Computed values

crystal	space group	theory	Re(ε) at 633 nm	ε_2 at 633 nm
Ga5Mg4Ru	I4mm, #107	r²SCAN	-8.0	32
LaRh4In6	I-42m	r²SCAN	-3.4	18
Ni3Pd2V	Cmmm, #65	r²SCAN	-19	40
B3C4Y4	P-1, #2	r²SCAN	7.0	8.9
Au4PtZn5	P4/mmm, #123	r²SCAN	-15	6.5
FeCuZn4	Cmmm	r²SCAN	-0.72	23
La2Ir3CuSn4	P-4m2	r²SCAN	-2.4	14
TiV4W3	P4/mmm, #123	r²SCAN	1.1	23